HSE predicts that amorphous Ge40Se40.2Te19.8 (remark: a learned potential made the glass) has a computed bandgap without tail states of 1.65 eV.